Crystal	Symmetry	Method	Result
rocksalt strontium polonide	-	r2SCAN+rVV10	shear modulus 21 GPa; Young's modulus 51 GPa
ordered Mg0.25Zn0.75O	Cm, #8	strained cells' levels (r2SCAN, without spin-orbit coupling)	holes' deformation potential 1.3 eV
rubidium ditungstate (Rb2W2O7)	P2_1/c, #14	r2SCAN's bands fitted to HSE06's (with spin-orbit coupling)	band gap of the bands used, in HSE06 with spin-orbit coupling 3.81 eV
Ho3As2S	Immm, #71	r2SCAN+rVV10, with independent particles	film's extinction coefficient k at 365 nm 1.42; film's refractive index n at 365 nm 2.91